DFT results

With PBEsol, we obtain for the (100) surface of HfZrO4 in C2/m (11.8 Å film) (remark: doubtful: the cell's symmetry or starting geometry may have kept it from a lower structure) an E_vac − E_VBM of 6.77 eV. With vdW-DF-cx, we obtain for a neutral Ge vacancy in SrPbGe2O6 in P4/mmm (30-atom cell, from the pure elements) (remark: doubtful: it includes the strain energy of another functional's geometry) an E_f of 5.85 eV.